Fe2Ni (Pnma) by PET-OMat-S (machine-learned potential) => volume 11.4 Å³/atom
Pb4SSe2Te (P2/m, monoclinic), neutral Se-on-S antisite (Se_S), 32-atom cell, chemical potentials of the pure elements by HSE06 (remark: doubtful: it includes the strain energy of another functional's geometry) => defect formation energy -0.20 eV
Bi2LaLi2Na (C2/m, monoclinic), neutral Na vacancy defect (Vac_Na), 24-atom cell, chemical potentials of the pure elements by r2SCAN+rVV10 (remark: doubtful: it includes the strain energy of another functional's geometry) => defect formation energy 1.19 eV
ordered Sn0.1Ge0.3Si0.6 (I-4m2, tetragonal), B substituting for Si (B_Si) (next to 2 Ge and 2 Si), 1 of 30 replaced by PET-OMAD-S (machine-learned potential) => substitution energy 0.43 eV
TiZrGe (P-62m, hexagonal) by PBEsol => energy of formation -0.82 eV/atom
V2NbHfC4 (R3m, rhombohedral), B substituting for C (B_C) (site 8 of 8), dopant: B, 12.5% by rev-vdW-DF2 => density of states within about 0.4 eV of the Fermi level 0.422 states/eV per atom
Al3Au3La, (100) surface slab, thickness ≈ 9 Å, indices referred to the ordered cell by PBEsol => density of states within about 0.2 eV of the Fermi level 0.466 states/eV per atom
RuCaAsF(100) surface (P4/nmm, tetragonal), 12.1-Å-thick slab by GAM => work function 3.65 eV
Ga2Ag2SSe3(100) surface (C2, monoclinic), 10.9-Å-thick slab by SevenNet-l3i5 (machine-learned potential) => surface energy 0.47 J/m2
CaGeO3 perovskite(100) surface (Pnma, orthorhombic), 10.6-Å-thick slab by r2SCAN => electron affinity 4.22 eV
GeBiSbTe4 (Pm), sheet, 1 layer by HSE06 (remark: doubtful) => electron affinity 4.82 eV
Mg4P6N12S (I-43m, cubic) by DD-RSH-CAM => calculated widest gap near the Fermi level 7.583 eV, calculated gap between filled and empty levels 7.583 eV
NiIrSi(110) surface (F-43m, cubic), 11.5-Å-thick slab by PBEsol => density of states within about 0.2 eV of the Fermi level 0.580 states/eV per atom
Zn4MgCdTe6 (Cm, monoclinic) by SevenNet-l3i5+D3(BJ) (machine-learned potential) => bulk modulus 46 GPa
NiTeO4 (P-1, triclinic), neutral O vacancy defect (Vac_O) (next to 2 Ni and 1 Te), cell size N_atoms = 36 by HSE06 => calculated widest gap near the Fermi level 2.827 eV, calculated gap between filled and empty levels 2.827 eV, net spin moment of the cell 0.000 μB, largest spin moment on one atom 1.748 μB
Tl3BS3 (P2_1/m, monoclinic), Co substituting for B (Co_B), 1 of 4 replaced by CAM-B3LYP => calculated widest gap near the Fermi level 3.718 eV, calculated gap between filled and empty levels 3.718 eV, net spin moment of the cell 4 μB, largest spin moment on one atom 2.653 μB
Ru2Ni2Cu3 (R3m) by PBEsol => lattice constant a 2.570 Å, lattice constant c 43.38 Å, density 10.25 g/cm³, mean distance to the nearest neighbour 2.513 Å, shortest distance between two atoms 2.491 Å
GaInCu2O4 (P-3m1, trigonal), Ge substituting for Ga (Ge_Ga), 1 of 4 replaced by PBEsol => substitution energy 1.62 eV
TlHClBr(010) surface (Cm, monoclinic), 7.5-Å-thick slab by PBEsol => electron affinity 2.76 eV
delafossite InAgO2, Zn substituting for In (Zn_In), 1 of 7 replaced by HSE06 => calculated gap between filled and empty levels 0.000 eV, largest spin moment on one atom 0.097 μB
TlRuF6 (R-3, rhombohedral) by PBEsol+SOC => largest spin moment on one atom 2.038 μB, largest orbital moment on one atom, in size 0.037 μB
BSe, C substituting for B (C_B) in a sheet, 1 of 32 replaced by r2SCAN => lattice constant a 3.264 Å, height between the outermost atoms 3.527 Å, mean distance from the doped site to its nearest neighbour 1.591 Å, change in area per atom 0.123 %
Ni4La2GeP3 (Cmm2, orthorhombic), Se substituting for P (Se_P) (site 3 of 3), 1 of 9 replaced by HSE06 => density of states within about 0.4 eV of the Fermi level 0.313 states/eV per atom
TaVMoRu (P4mm), neutral V-on-Ru antisite, 32-atom cell, from the pure elements by r2SCAN => defect formation energy 0.67 eV